Calculated properties

amorphous SiO2 with 4.1 OH per nm², band of the symmetric Si-O stretch of O bonded to C and Si (mixed with the skeletal bend at Si bonded to C and three O; one mode per cell) at the reacting site after the step O-H* + SiPh(OMe)3 → O-SiPh(OMe)2* + MeOH, 1.5 nm² cell
functional: r2SCAN+rVV10
remark: not checked against measurements; one small patch, and a learned potential made the glass; the product may have lower forms
infrared intensity (per cell, field normal to the surface): 0.4 km/mol

silicon (001) (clean, 2x1 reconstruction), band of the umbrella of GeH3 bonded to Ge (one mode per cell) at the reacting site after the step GeH4(g) → GeH3* + H* (at neighbouring atoms of two dimers in one row (bare Si and bare Ge)), A$_{cell}$ = 2.4 nm²
functional: PBEsol
remark: not checked against measurements; the product may have lower forms
infrared intensity (per cell, field normal to the surface): 110 km/mol